{"compound": "ordered BaS0.25Se0.75(11-20) slab", "space_group": "No. 166", "system": "11.5 Å thick film", "method": "HSE", "mean distance to the nearest neighbour [Å]": 3.171, "distance between the film's outermost nuclei [Å]": 9.274, "shortest distance between two atoms [Å]": 3.064}